Computed values

compound, space group, system, functional, remark, core-level Be 1s binding-energy shift (relative to Be on B's site at charge -1) [eV]
boron nitride, F-43m, "pair made of Be at the B position and Si at the B position, charge 0, atom: Be with 4 N at 1.62 to 1.66 Å, part of the defect", PBEsol ΔSCF on r²SCAN geometries, "such values missed their lab check, which had only other elements", 0.87